First-principles data

Q: What does GFN1-xTB (tight binding) give for TaNb₂ZrS₈ (#187) (remark: doubtful: it relaxed to a cell whose proportions differ from the given one's by over 8%)?
A: The frequency of the lowest Γ-point optical mode (negative values denote imaginary frequencies) is -29.08 cm^-1.

Task: estimate the HSE06+D3(BJ) result for C₆N₆O₃ (#14).
Answer: frequency of the lowest Γ-point optical mode (negative values denote imaginary frequencies) 22.42 cm^-1

Task: estimate the SevenNet-l3i5 (machine-learned potential) result for Cd₅NiO₆ (#157).
Answer: frequency of the lowest Γ-point optical mode (negative values denote imaginary frequencies) 56.77 cm^-1

Task: estimate the HSE06+D3(BJ) result for P₄SO₆ (#14) (at 1 GPa).
Answer: frequency of the lowest Γ-point optical mode (negative values denote imaginary frequencies) 50.99 cm^-1

Task: estimate the DFT-PBEsol result for Sr2In (P-62m).
Answer: frequency of the lowest Γ-point optical mode (negative values denote imaginary frequencies) 40.03 cm^-1

Task: estimate the HSE06+D3(BJ) result for IFCl2 (P-1).
Answer: frequency of the lowest Γ-point optical mode (negative values denote imaginary frequencies) 40.74 cm^-1

Task: estimate the DFT-PBEsol result for Mg₅S₃Se₂ (#71).
Answer: frequency of the lowest Γ-point optical mode (negative values denote imaginary frequencies) 91.74 cm^-1

Q: What does PET-OMAD-S (machine-learned potential) give for Mg₅PbSSe₅ (#146)?
A: The frequency of the lowest Γ-point optical mode (negative values denote imaginary frequencies) is 37.94 cm^-1.

Task: estimate the PET-OMat-S (machine-learned potential) result for Hg₃Zn₃S₄Te₂ (#156).
Answer: frequency of the lowest Γ-point optical mode (negative values denote imaginary frequencies) 12.65 cm^-1

Task: estimate the DFT (LDA) result for dry ice (CO₂) (at 2 GPa).
Answer: frequency of the lowest Γ-point optical mode (negative values denote imaginary frequencies) 94.03 cm^-1

Task: estimate the rVV10 result for VTaCS₂ (#156).
Answer: frequency of the lowest Γ-point optical mode (negative values denote imaginary frequencies) 138.0 cm^-1

Task: estimate the SevenNet-l3i5 (machine-learned potential) result for CaBi2SiO6 (R3).
Answer: frequency of the lowest Γ-point optical mode (negative values denote imaginary frequencies) 78.49 cm^-1

Task: estimate the DFT-PBEsol result for Cs2PbClI3 (Immm).
Answer: frequency of the lowest Γ-point optical mode (negative values denote imaginary frequencies) -27.60 cm^-1

Q: What does EAM (force field) give for Ti₂TaCu₆ (#191)?
A: The frequency of the lowest Γ-point optical mode (negative values denote imaginary frequencies) is -46.88 cm^-1.

Task: estimate the DFT-PBEsol result for TiZnGa (#194).
Answer: frequency of the lowest Γ-point optical mode (negative values denote imaginary frequencies) 57.48 cm^-1

Task: estimate the MACE-MPA-0 (machine-learned potential) result for CuPO₃ (#136).
Answer: frequency of the lowest Γ-point optical mode (negative values denote imaginary frequencies) 28.33 cm^-1

Q: What does DFT-PBEsol give for Cd₄SSeTe₂ (#115)?
A: The frequency of the lowest Γ-point optical mode (negative values denote imaginary frequencies) is 29.02 cm^-1.

Task: estimate the PET-OMAD-S (machine-learned potential) result for NbTa2Ge2Si4 (Fmm2).
Answer: frequency of the lowest Γ-point optical mode (negative values denote imaginary frequencies) 101.4 cm^-1

Q: What does rVV10 give for Pb₂CdO₂I₂ (#12)?
A: The frequency of the lowest Γ-point optical mode (negative values denote imaginary frequencies) is 47.61 cm^-1.

Q: What does SevenNet-l3i5 (machine-learned potential) give for LaLuAl₂O₆ (#155)?
A: The frequency of the lowest Γ-point optical mode (negative values denote imaginary frequencies) is -120.9 cm^-1.

Task: estimate the MACE-MPA-0 (machine-learned potential) result for BiIn₂FeO₆ (#146) (remark: not the ground state).
Answer: frequency of the lowest Γ-point optical mode (negative values denote imaginary frequencies) 102.2 cm^-1

Task: estimate the MACE-MPA-0 (machine-learned potential) result for BaCaAsH (#186).
Answer: frequency of the lowest Γ-point optical mode (negative values denote imaginary frequencies) 53.32 cm^-1

Q: What does PET-MAD-S 1.6 (machine-learned potential) give for In₇Bi₃As₂Sb₂ (#160)?
A: The frequency of the lowest Γ-point optical mode (negative values denote imaginary frequencies) is 18.50 cm^-1.

Q: What does DFT-PBEsol give for Ti₅NbCu₆ (#71)?
A: The frequency of the lowest Γ-point optical mode (negative values denote imaginary frequencies) is -28.89 cm^-1.

Task: estimate the PET-OMAD-S (machine-learned potential) result for W₃ReO₁₂ (#8).
Answer: frequency of the lowest Γ-point optical mode (negative values denote imaginary frequencies) -27.83 cm^-1

Task: estimate the SevenNet-0 (machine-learned potential) result for Ca₅Au₄Ga (#123).
Answer: frequency of the lowest Γ-point optical mode (negative values denote imaginary frequencies) 26.63 cm^-1

Task: estimate the PET-OMat-S (machine-learned potential) result for Hg4Zn4Se7Te (P3m1).
Answer: frequency of the lowest Γ-point optical mode (negative values denote imaginary frequencies) 12.93 cm^-1

Q: What does SevenNet-l3i5 (machine-learned potential) give for CdGeTeO₆ (#149)?
A: The frequency of the lowest Γ-point optical mode (negative values denote imaginary frequencies) is 111.4 cm^-1.

Q: What does r2SCAN+D3(BJ) give for C9H9ClO3 (P21) (at 1.5 GPa)?
A: The frequency of the lowest Γ-point optical mode (negative values denote imaginary frequencies) is 40.12 cm^-1.

Task: estimate the PET-OMat-S (machine-learned potential) result for CScMo (#156).
Answer: frequency of the lowest Γ-point optical mode (negative values denote imaginary frequencies) 32.78 cm^-1

Task: estimate the GAM result for KNaNb₂Se₆ (#35) (remark: doubtful: it relaxed to a cell whose proportions differ from the given one's by over 8%).
Answer: frequency of the lowest Γ-point optical mode (negative values denote imaginary frequencies) 35.64 cm^-1

Q: What does hybrid DFT (HSE06) give for Sr₂CaRuO₆ (#87)?
A: The frequency of the lowest Γ-point optical mode (negative values denote imaginary frequencies) is -48.01 cm^-1.